DFT results

CuCsO in Cmcm, temperature: 300, bands: hse06, carriers: holes, doping: 19
functional: AMSET without the carriers' screening of phonons (r2SCAN's bands fitted to HSE06's, with spin-orbit coupling)
μ<sub>h</sub> (AMSET, 300 K): 4 cm²/Vs
second-best-axis μ<sub>p</sub> at 300 K computed with AMSET: 1 cm²/Vs
POP share of the total hole scattering rate at 300 K (pure crystal): 98 %
polar optical phonon scattering rate of holes in the pure crystal at 300 K: 536.6 per ps
μ<sub>p</sub> from AMSET at 300 K and 10¹⁹ holes/cm³: 3 cm²/Vs
hole conductivity σ<sub>p</sub> from AMSET (10¹⁹ holes/cm³, 300 K): 5 S/cm

As2Se in C2/m
functional: rev-vdW-DF2
mass density: 5.36 g/cc
E<sub>compound</sub> − E<sub>competing</sub> phases: 82 meV/atom
density of states at the Fermi energy: 0.04 per eV per atom

BeSiP<sub>2</sub> in Pna2<sub>1</sub>
functional: r2SCAN
mass density: 2.46 g/cc
E<sub>compound</sub> − E<sub>competing</sub> phases: 13 meV/atom
energy of cohesion: 4.25 eV/atom

Hf<sub>4</sub>Zn<sub>4</sub>Hg<sub>2</sub>Ba<sub>7</sub>O<sub>21</sub> in I-4m2
functional: r2SCAN
mass density: 7.48 g/cc
E<sub>compound</sub> − E<sub>competing</sub> phases: 130 meV/atom
energy of cohesion: 5.46 eV/atom

Li<sub>5</sub>SiSb<sub>4</sub>(20-1) surface in C2/m
functional: r2SCAN
E<sub>surf</sub>: 0.37 J/m^2

CdGeS<sub>2</sub>(11-26) surface in R-3m
functional: r2SCAN+rVV10
E<sub>surf</sub>: 0.43 J/m^2

Na6RhH8 in Fm-3m
functional: r2SCAN
magnetization M: 0.00 μB/atom

Si3(BO3)4 in I-43d, (100) surface
functional: r2SCAN
remark: perhaps lowered by a distortion
E<sub>surf</sub>: 0.95 J/m^2

Li3Nb5O14 in R3
functional: HSE06
calculated band gap E<sub>g</sub>: 4.72 eV

TiP<sub>2</sub>O<sub>7</sub>(001) surface in Pc
functional: r2SCAN+rVV10
E<sub>surf</sub>: 0.82 J/m^2

ZnNiErSi<sub>2</sub>(110) surface in I-4m2, spin-unpolarized
functional: r2SCAN
E<sub>surf</sub>: 1.67 J/m^2

Sr2CoO2I2 in I4/mmm
functional: r2SCAN+U+rVV10
average volume per atom: 23.1 Å³/atom